{"formula": "RbPuSe4", "sg": "P4/nbm", "xc": "r2SCAN+rVV10 shifted to the HSE06 gap", "refractive index n (λ → ∞)": 2.59, "ε_inf": 6.70, "refractive index n (λ = 589 nm)": 2.60, "Δn(λ → ∞)": 0.582, "refractive-index anisotropy at 589 nm": 0.513, "optical absorption edge at 1 μm⁻¹ (direct transitions only) [eV]": 1.83}
{"formula": "Al5Co2CuTi2", "sg": "P4/mbm, tetragonal", "xc": "DFT (r2SCAN)", "size of the Co NMR quadrupolar coupling CQ [MHz]": 31.2, "highest Co NQR frequency [MHz]": 6.46, "electric field gradient (EFG) Vzz at copper nuclei [×10²¹ V/m²]": -0.52, "EFG asymmetry parameter η at the Cu site": 0.00, "size of the Cu NMR quadrupolar coupling CQ [MHz]": 2.75, "highest Cu NQR frequency [MHz]": 1.37}
{"formula": "La2Sn5", "sg": "Cmmm, orthorhombic", "xc": "DFT (r2SCAN)", "bare conduction-electron plasma energy Ep [eV]": 3.46, "minimum Drude plasma frequency over polarization directions [eV]": 2.46, "ħω of the lowest plasmon [eV]": 13.68, "−Re(ε)/Im(ε) at a wavelength of 633 nm": 0.44, "αs (opaque sample) [%]": 31, "luminous transmittance T_lum for a 10 nm thin film [%]": 21}
{"formula": "Cu5InSr12", "sg": "Immm, orthorhombic", "xc": "DFT (r2SCAN)", "number of electrons in occupied 3d states per Cu atom": 9.9, "occupied Cu 3d band center relative to the Fermi level [eV]": -2.88, "number of electrons in occupied 5s states per In atom": 1.7, "occupied In 5s band center relative to the Fermi level [eV]": -4.82, "number of electrons in occupied 5p states per In atom": 3.7, "occupied In 5p band center relative to the Fermi level [eV]": -0.78}